When NiAs-type IrSn is calculated with DFT-r2SCAN, the ħω_p is 6.5 eV, the root-mean-square Fermi velocity is 0.92 ×10⁶ m/s, the logarithmic moment ωln of the Eliashberg function is 9.7 meV, the ħω̄_2 is 12 meV, the product λ⟨ω²⟩ of electron-phonon coupling strength and mean-square phonon energy is 55 meV² and the energy below which phonons contribute 50% of the EPC constant λ is 9.5 meV.
When LaRuGe3 (I4mm) is calculated with DFT-r2SCAN, the ħω_p,a is 3.5 eV and the c-axis plasma frequency is 4.8 eV.
We ran DFT-r2SCAN on CaCuIn2 (Cmcm) and found that its ħω_p is 4.5 eV, its root-mean-square Fermi velocity is 0.78 ×10⁶ m/s, its logarithmic moment ωln of the Eliashberg function is 11 meV, its ħω̄_2 is 14 meV, its product λ⟨ω²⟩ of electron-phonon coupling strength and mean-square phonon energy is 49 meV² and its energy below which phonons contribute 50% of the EPC constant λ is 11 meV.
We ran PBEsol with spin–orbit coupling on In3Te4 (R-3m) and found that its ħω_p is 3.2 eV, its root-mean-square Fermi velocity is 0.75 ×10⁶ m/s, its sum of the spin-up and spin-down DOS at the Fermi energy is 0.21 per eV per atom, its electron–phonon coupling constant λ is 0.42, its λtr is 0.48 and its phonon energy at which the cumulative transport electron-phonon coupling reaches half its total is 6.8 meV.
When SrMg2Ag (Cmcm) is calculated with DFT-r2SCAN, the ħω_p,a is 5.0 eV, the ħω_p,b is 3.6 eV and the c-axis plasma frequency is 4.8 eV.
We ran DFT-r2SCAN on BaPtSi3 (I4mm) and found that its ħω_p,a is 5.1 eV and its c-axis plasma frequency is 3.8 eV.
We ran PBEsol with spin–orbit coupling on Sc2MgIr4Ga (P4/mmm) and found that its ħω_p,a is 4.6 eV and its c-axis plasma frequency is 4.5 eV.
We ran DFT-r2SCAN on Y2Ru (I4/mcm) and found that its ħω_p is 3.3 eV, its root-mean-square Fermi velocity is 0.43 ×10⁶ m/s, its sum of the spin-up and spin-down DOS at the Fermi energy is 0.56 per eV per atom, its electron–phonon coupling constant λ is 0.38, its λtr is 0.38 and its phonon energy at which the cumulative transport electron-phonon coupling reaches half its total is 11 meV.
When ErPdIn (P-62m) is calculated with DFT-r2SCAN, the ħω_p is 3.9 eV, the root-mean-square Fermi velocity is 0.39 ×10⁶ m/s, the sum of the spin-up and spin-down DOS at the Fermi energy is 0.81 per eV per atom, the electron–phonon coupling constant λ is 0.69, the λtr is 0.70 and the phonon energy at which the cumulative transport electron-phonon coupling reaches half its total is 10 meV.
When LaGe5 (Immm) is calculated with DFT-r2SCAN, the ħω_p is 6.2 eV, the root-mean-square Fermi velocity is 0.85 ×10⁶ m/s, the logarithmic moment ωln of the Eliashberg function is 9.7 meV, the ħω̄_2 is 12 meV, the product λ⟨ω²⟩ of electron-phonon coupling strength and mean-square phonon energy is 170 meV² and the energy below which phonons contribute 50% of the EPC constant λ is 9.7 meV.
When NbMo7 (P4/mmm) is calculated with DFT-r2SCAN, the ħω_p,a is 6.7 eV and the c-axis plasma frequency is 6.8 eV.
We ran DFT-r2SCAN on La2O (P4/mmm) and found that its ħω_p is 5.3 eV, its root-mean-square Fermi velocity is 0.49 ×10⁶ m/s, its logarithmic moment ωln of the Eliashberg function is 9.7 meV, its ħω̄_2 is 14 meV, its product λ⟨ω²⟩ of electron-phonon coupling strength and mean-square phonon energy is 290 meV² and its energy below which phonons contribute 50% of the EPC constant λ is 9.2 meV.
When Zr3Ga5 (Cmcm) is calculated with DFT-r2SCAN, the ħω_p is 3.1 eV, the root-mean-square Fermi velocity is 0.44 ×10⁶ m/s, the logarithmic moment ωln of the Eliashberg function is 16 meV, the ħω̄_2 is 18 meV, the product λ⟨ω²⟩ of electron-phonon coupling strength and mean-square phonon energy is 110 meV² and the energy below which phonons contribute 50% of the EPC constant λ is 16 meV.
We ran PBEsol with spin–orbit coupling on TiTe2 (R-3m) and found that its ħω_p,a is 4.1 eV and its c-axis plasma frequency is 1.2 eV.
When MnFe2 (C2/m) is calculated with DFT-PBEsol, the ħω_p for each spin channel is 1.7 eV, the per-spin electronic density of states D(EF) is 0.44 per eV per atom, the EPC constant λ (each spin) is 0.43 and the λtr (each spin) is 0.44.
When Er2Mg3Ru (P4/mmm) is calculated with DFT-r2SCAN, the ħω_p is 4.9 eV, the root-mean-square Fermi velocity is 0.73 ×10⁶ m/s, the logarithmic moment ωln of the Eliashberg function is 15 meV, the ħω̄_2 is 19 meV, the product λ⟨ω²⟩ of electron-phonon coupling strength and mean-square phonon energy is 79 meV² and the energy below which phonons contribute 50% of the EPC constant λ is 18 meV.